Within HSE06 + spin-orbit coupling, electrons in K2AuP (Cmcm, No. 63) is found to have a thermopower at 600 K for a doping level of 1e+18 cm⁻³ of -475 μV/K, a thermopower at 600 K for a doping level of 1e+19 cm⁻³ of -281 μV/K and a thermopower at 600 K for a doping level of 1e+20 cm⁻³ of -118 μV/K.
Within HSE06 + spin-orbit coupling, holes in wurtz-kesterite Li2ZnSnSe4 is found to have a thermopower at 600 K for a doping level of 1e+18 cm⁻³ of 620 μV/K, a thermopower at 600 K for a doping level of 1e+19 cm⁻³ of 423 μV/K, a thermopower at 600 K for a doping level of 1e+20 cm⁻³ of 236 μV/K and a thermopower at 600 K for a doping level of 1e+21 cm⁻³ of 81 μV/K.
Within r²SCAN + spin-orbit coupling, holes in Sr2PO3N (Pnma, No. 62) is found to have a thermopower at 600 K for a doping level of 1e+18 cm⁻³ of 714 μV/K, a thermopower at 600 K for a doping level of 1e+19 cm⁻³ of 516 μV/K, a thermopower at 600 K for a doping level of 1e+20 cm⁻³ of 317 μV/K and a thermopower at 600 K for a doping level of 1e+21 cm⁻³ of 122 μV/K.
Holes in Ag4TeO5 (I4/m, No. 87) was studied in r²SCAN + spin-orbit coupling (remark: The undoped crystal's own electrons and holes change the coefficient by 10 μV/K or more up to 10¹⁹ per cm³ at 300 K, up to 10²¹ at 600 K and up to 10²¹ at 900 K, and the second set's often at heavier doping and lower temperature too. Those values, of which some even have their sign reversed, hang on the gap, and on giving electrons and holes the same relaxation time. r2SCAN usually makes a gap too narrow. HSE06 gives these bands a gap of 0.86 eV), where its thermopower at 600 K for a doping level of 1e+18 cm⁻³ equals -120 μV/K, its thermopower at 600 K for a doping level of 1e+19 cm⁻³ equals -111 μV/K, its thermopower at 600 K for a doping level of 1e+20 cm⁻³ equals 44 μV/K and its thermopower at 600 K for a doping level of 1e+21 cm⁻³ equals 214 μV/K.